Calculated properties

Compound, Space group, Case, Theory, "Distance from the Ru atom to its nearest neighbour, S (charge +2) [Å]", Displacement of the Ru atom from the lattice site (charge +2) [Å], "Distance from the Ru atom to its nearest neighbour, S (charge +1) [Å]", Displacement of the Ru atom from the lattice site (charge +1) [Å], "Distance from the Ru atom to its nearest neighbour, S (charge -1) [Å]", Displacement of the Ru atom from the lattice site (charge -1) [Å]
zinc-blende ZnS, F-43m, Ru on Zn's site, r2SCAN, 2.26, 0.05, 2.30, 0.09, 2.40, 0.01